Relaxed structures from a DFT study of the aqueous oxidation of the Si-H bond of SiH2(NH2)-H (a cluster model of hydrogen-rich nitride or polysilazane) by HO2⁻; 3 further explicit waters, multistep oxidation

They can include metastable forms and fragments. Learned potentials proposed many of the starting structures.

The reactants' complex (12 H, 1 N, 5 O and 1 Si atoms, charge -1, singlet), relaxed in B3LYP-D4 in a continuum of water:
19
pbc="F F F"
N 0.374 1.094 -1.682
Si 0.444 -0.26 -2.769
H -0.239 -0.049 -4.076
O 1.223 0.525 0.945
O -0.01 -0.12 1.405
O 0.234 -2.626 0.72
O -2.048 1.085 0.265
O -0.057 0.335 3.982
H -0.021 0.145 2.989
H -0.553 1.331 -1.313
H -0.201 -1.414 -2.096
H 1.87 -0.562 -3.041
H -1.264 0.648 0.732
H 0.047 -2.65 -0.23
H 0.137 -1.649 0.974
H -2.268 1.854 0.809
H 1.014 0.722 -0.008
H 0.836 1.95 -1.993
H 0.481 -0.361 4.387

The products' complex (12 H, 1 N, 5 O and 1 Si atoms, charge -1, singlet), relaxed in B3LYP-D4 in a continuum of water:
19
pbc="F F F"
N 1.453 -1.55 -0.258
Si 0.506 -1.096 1.146
H 0.022 1.551 0.44
O -0.549 0.061 0.784
O 0.431 2.433 0.174
O -1.375 0.088 -1.772
O -3.044 0.007 1.647
O 2.074 0.911 -1.584
H 2.333 -2.031 -0.059
H 0.963 -2.076 -0.985
H -0.206 -2.283 1.718
H 1.536 -0.68 2.145
H -0.272 2.903 -0.297
H -0.579 0.33 -2.268
H -1.069 0.066 -0.822
H -2.094 0.013 1.321
H -3.569 -0.228 0.868
H 1.893 0.039 -1.146
H 1.546 1.543 -1.05

An intermediate (12 H, 1 N, 5 O and 1 Si atoms, charge -1, singlet), relaxed in B3LYP-D4 in a continuum of water:
19
pbc="F F F"
N -1.138 -1.445 2.755
Si -0.32 -0.949 0.805
H -0.137 -2.423 0.698
O 0.37 0.718 -1.105
O 0.363 -0.717 -0.783
O 1.403 0.708 -3.513
O -2.037 1.263 -1.989
O 2.563 1.659 -0.022
H -1.952 -2.062 2.687
H -0.455 -1.922 3.351
H -1.659 -0.346 0.583
H 0.637 -0.135 1.6
H -2.641 1.052 -1.262
H 1.021 0.71 -2.576
H 2.361 0.641 -3.39
H -1.441 -0.609 3.264
H -1.119 1.044 -1.624
H 1.704 1.291 -0.41
H 2.477 1.525 0.933

An intermediate (12 H, 1 N, 5 O and 1 Si atoms, charge -1, singlet), relaxed in B3LYP-D4 in a continuum of water:
19
pbc="F F F"
N 1.28 1.105 -0.297
Si 1.939 -0.539 -0.363
H 1.766 -1.542 0.751
O 0.216 -1.234 -0.759
O -0.451 -0.672 -1.932
O -0.78 1.248 1.599
O -1.401 -1.478 1.36
O -2.206 1.138 -0.791
H 1.977 1.848 -0.275
H 0.572 1.342 -0.992
H 3.328 -0.067 0.16
H 2.462 -1.071 -1.668
H -1.105 -0.043 -1.533
H 0.044 1.228 1.034
H -0.993 0.297 1.727
H -0.971 -2.123 1.941
H -0.814 -1.432 0.551
H -1.794 1.26 0.099
H -3.069 0.734 -0.612

An intermediate (12 H, 1 N, 5 O and 1 Si atoms, charge -1, singlet), relaxed in B3LYP-D4 in a continuum of water:
19
pbc="F F F"
N -0.976 -2.374 0.966
Si -0.739 -0.323 0.62
H 0.56 -0.397 1.408
O 0.415 -0.83 -0.795
O -0.253 -0.932 -2.091
O 2.613 0.68 -1.269
O 1.646 2.889 0.211
O -0.563 1.437 0.33
H -1.961 -2.653 0.938
H -0.614 -2.642 1.884
H -1.676 -0.169 1.832
H -1.893 -0.476 -0.404
H 1.452 3.667 -0.332
H 2.403 1.516 -0.8
H 1.809 0.121 -1.1
H -0.48 -2.937 0.27
H 0.783 2.38 0.256
H -1.19 -0.782 -1.819
H -1.336 1.824 -0.105
